Q: What does HSE06 give for Hf2CBrCl (P3m1)?
A: The calculated E_gap with SO coupling is 0.00 eV.

Task: estimate the r2SCAN+rVV10 result for C19H10ClNO4 (No. 9).
Answer: nearest-neighbour H–N distance 1.02 angstrom, nearest-neighbour C–H distance 1.08 angstrom, nearest-neighbour C–O distance 1.21 angstrom, first-neighbor distance r(C–C) 1.35 angstrom, nearest-neighbour C–N distance 1.35 angstrom and nearest-neighbour C–Cl distance 1.72 angstrom

Q: What does HSE06 give for CaAg2AlF8 (No. 10)?
A: The calculated minimum direct energy gap is 1.01 eV.

Q: What does r2SCAN give for TiNb2Ir3 (No. 65)?
A: The ⟨ε2^inter⟩ (800–2500 nm) is 34.